Li2GdMg6Ru [P4/mmm]
functional: a learned potential, which relaxed it where DFT didn't
V (MLIP-relaxed): 20.86 Å^3/atom
energy of formation from structural optimisation using only a machine-learning force field: -0.058 eV/atom
energy above the hull after geometry optimization with a machine-learning force field alone: 32 meV per atom

NaWSbO6 [P21]
functional: the learned potential PET-MAD, at its own relaxed structure and not DFT's
V (MLIP-relaxed): 12.11 Å^3/atom
energy of formation from structural optimisation using only a machine-learning force field: -1.981 eV/atom
energy above the hull after geometry optimization with a machine-learning force field alone: 33 meV per atom

Mn7S2Cl10 [C2/m]
functional: a learned potential, which relaxed it where DFT didn't
V (MLIP-relaxed): 22.11 Å^3/atom
energy of formation from structural optimisation using only a machine-learning force field: -1.534 eV/atom
energy above the hull after geometry optimization with a machine-learning force field alone: 48 meV per atom

Cu3MoO6 [P1]
functional: a learned potential, which relaxed it where DFT didn't
V (MLIP-relaxed): 11.74 Å^3/atom

Ti2Pt2GaAs [R3m]
functional: a learned potential, which relaxed it where DFT didn't
V (MLIP-relaxed): 17.46 Å^3/atom
energy of formation from structural optimisation using only a machine-learning force field: -0.847 eV/atom
energy above the hull after geometry optimization with a machine-learning force field alone: 63 meV per atom

LiThPtCd [F-43m]
functional: the learned potential PET-MAD, at its own relaxed structure and not DFT's
V (MLIP-relaxed): 20.40 Å^3/atom
energy of formation from structural optimisation using only a machine-learning force field: -0.652 eV/atom
energy above the hull after geometry optimization with a machine-learning force field alone: 180 meV per atom

BiFeO3 [P2/c]
functional: the learned potential PET-OMATPES, at its own relaxed structure and not DFT's
V (MLIP-relaxed): 17.28 Å^3/atom
energy of formation from structural optimisation using only a machine-learning force field: -1.341 eV/atom
energy above the hull after geometry optimization with a machine-learning force field alone: 89 meV per atom

double perovskite Sr2NiUO6
functional: the learned potential PET-OMATPES, at its own relaxed structure and not DFT's
V (MLIP-relaxed): 13.49 Å^3/atom
energy of formation from structural optimisation using only a machine-learning force field: -2.940 eV/atom
energy above the hull after geometry optimization with a machine-learning force field alone: 5 meV per atom

Cs3Hg4F12 [P4/mmm]
functional: the learned potential PET-MAD, at its own relaxed structure and not DFT's
V (MLIP-relaxed): 19.34 Å^3/atom
energy of formation from structural optimisation using only a machine-learning force field: -2.028 eV/atom
energy above the hull after geometry optimization with a machine-learning force field alone: 10 meV per atom

LiPb2O2Br [Cm]
functional: a learned potential, which relaxed it where DFT didn't
V (MLIP-relaxed): 21.52 Å^3/atom
energy of formation from structural optimisation using only a machine-learning force field: -1.292 eV/atom
energy above the hull after geometry optimization with a machine-learning force field alone: 78 meV per atom

Na2ZrSb2 [P-3m1]
functional: a learned potential, which relaxed it where DFT didn't
V (MLIP-relaxed): 27.10 Å^3/atom
energy of formation from structural optimisation using only a machine-learning force field: -0.481 eV/atom
energy above the hull after geometry optimization with a machine-learning force field alone: 169 meV per atom

EuZr2As2 [R-3m]
functional: a learned potential, which relaxed it where DFT didn't
V (MLIP-relaxed): 23.57 Å^3/atom
energy of formation from structural optimisation using only a machine-learning force field: -0.906 eV/atom
energy above the hull after geometry optimization with a machine-learning force field alone: 327 meV per atom

Rb4Gd4Te3S5 [Pmm2]
functional: a learned potential, which relaxed it where DFT didn't
V (MLIP-relaxed): 31.72 Å^3/atom
energy of formation from structural optimisation using only a machine-learning force field: -1.890 eV/atom
energy above the hull after geometry optimization with a machine-learning force field alone: 28 meV per atom

KMnPd2P2 [P-3m1]
functional: a learned potential, which relaxed it where DFT didn't
V (MLIP-relaxed): 18.85 Å^3/atom
energy of formation from structural optimisation using only a machine-learning force field: -0.474 eV/atom
energy above the hull after geometry optimization with a machine-learning force field alone: 81 meV per atom

Li3PdSi [P213]
functional: the learned potential PET-MAD, at its own relaxed structure and not DFT's
V (MLIP-relaxed): 14.36 Å^3/atom
energy of formation from structural optimisation using only a machine-learning force field: -0.483 eV/atom
energy above the hull after geometry optimization with a machine-learning force field alone: -17 meV per atom

NiFeAsO5 [C2/c]
functional: the learned potential PET-OMATPES, at its own relaxed structure and not DFT's
V (MLIP-relaxed): 11.70 Å^3/atom
energy of formation from structural optimisation using only a machine-learning force field: -1.360 eV/atom
energy above the hull after geometry optimization with a machine-learning force field alone: 9 meV per atom

TiO2 [C2/c]
functional: the learned potential PET-MAD, at its own relaxed structure and not DFT's
V (MLIP-relaxed): 10.91 Å^3/atom
energy of formation from structural optimisation using only a machine-learning force field: -3.270 eV/atom
energy above the hull after geometry optimization with a machine-learning force field alone: 70 meV per atom

SrCoO3H [P1]
functional: a learned potential, which relaxed it where DFT didn't
V (MLIP-relaxed): 10.41 Å^3/atom
energy of formation from structural optimisation using only a machine-learning force field: -1.843 eV/atom
energy above the hull after geometry optimization with a machine-learning force field alone: 141 meV per atom

KBa4Pb3 [I4/mcm]
functional: the learned potential PET-MAD, at its own relaxed structure and not DFT's
V (MLIP-relaxed): 45.42 Å^3/atom
energy of formation from structural optimisation using only a machine-learning force field: -0.644 eV/atom
energy above the hull after geometry optimization with a machine-learning force field alone: 43 meV per atom

Li2VPO4F2 [P21]
functional: a learned potential, which relaxed it where DFT didn't
V (MLIP-relaxed): 10.56 Å^3/atom
energy of formation from structural optimisation using only a machine-learning force field: -2.751 eV/atom
energy above the hull after geometry optimization with a machine-learning force field alone: 110 meV per atom

Mn3Rh4Sb3 [P-3m1]
functional: a learned potential, which relaxed it where DFT didn't
V (MLIP-relaxed): 17.30 Å^3/atom
energy of formation from structural optimisation using only a machine-learning force field: -0.487 eV/atom
energy above the hull after geometry optimization with a machine-learning force field alone: -13 meV per atom

Cs6BiTeF [F-43m]
functional: the learned potential PET-MAD, at its own relaxed structure and not DFT's
V (MLIP-relaxed): 45.10 Å^3/atom
energy of formation from structural optimisation using only a machine-learning force field: -1.252 eV/atom
energy above the hull after geometry optimization with a machine-learning force field alone: 43 meV per atom

Li4SnS4 [P42/nmc]
functional: a learned potential, which relaxed it where DFT didn't
V (MLIP-relaxed): 20.20 Å^3/atom
energy of formation from structural optimisation using only a machine-learning force field: -1.227 eV/atom
energy above the hull after geometry optimization with a machine-learning force field alone: 23 meV per atom

NaFeIO6 [P312]
functional: a learned potential, which relaxed it where DFT didn't
V (MLIP-relaxed): 12.13 Å^3/atom
energy of formation from structural optimisation using only a machine-learning force field: -0.983 eV/atom
energy above the hull after geometry optimization with a machine-learning force field alone: 75 meV per atom